Computed values

extra H atom at an interstitial site near the amorphous ZrO2/amorphous Al2O3 interface (host a-Al2O3, depth from interface 1: 0.6 Å, bonded neighbors: 1 O at q = +1, 2 Zr at q = -1) was studied in hybrid DFT (HSE06) (remark: one site in one model; this method missed its lab check), where its transition level above valence band of amorphous ZrO2 (+1/-1) equals 3.76 eV, its transition level below conduction band of amorphous ZrO2 (+1/-1) equals 1.30 eV, its transition level above valence band of amorphous Al2O3 (+1/-1) equals 3.79 eV and its transition level below conduction band of amorphous Al2O3 (+1/-1) equals 1.65 eV. Within DFT (r2SCAN), near-interface oxygen vacancy in a-ZrO2/a-SiO2 (d = 0.3 Å from interface 1 into a-ZrO2, first shell 1 Si / 1 Zr) (remark: one site in one model; a lower structure may be missing; the same calculation in HSE06 missed its lab check) is found to have a transition level above valence band of amorphous ZrO2 (+2/0) of 2.54 eV.